According to HSE06 hybrid DFT, C on O's site next to interstitial K in alpha-quartz SiO2 [P3221] (remark: C_O–K_i(+3) may not be converged; the host may rearrange around C_O–K_i(+3); shallow levels aren't counted) has a highest stable charge state of 3 e.